Compound  Space group  System  Functional  Result
Au2Bi  Fd-3m  -  GGA-PBEsol  density of states within about 0.4 eV of the Fermi level 0.246 states/eV per atom
Cu2GaAlO4  Pnnm  (001) surface, film 7.3 angstroms in thickness  SevenNet-0 (machine-learned potential)  surface energy 1.0 J/m²